Calculated properties

one-shot HSE06 on r²SCAN+rVV10 orbitals and geometries gives a substrate-free HfO2 film with a thickness of 8 cation layers, cut parallel to the (001) plane of the polar Pca21 crystal (P_s along c, 1 × (OH⁻ on the + face, H⁺ on the − face) adsorbed per cell of area 26 Å²) (remark: not checked against measurements; sensitive to the arrangement of H; the k-mesh can miss a band edge) an ionization potential (IP) on the positive-polarization side of 7.47 eV, an IP on the negative side of the polarization of 7.18 eV, an EA of the positively polarized surface of 2.33 eV, an E_ea (negatively polarised face) of 2.04 eV and a computed band-gap energy (counting any surface states) of 5.1 eV.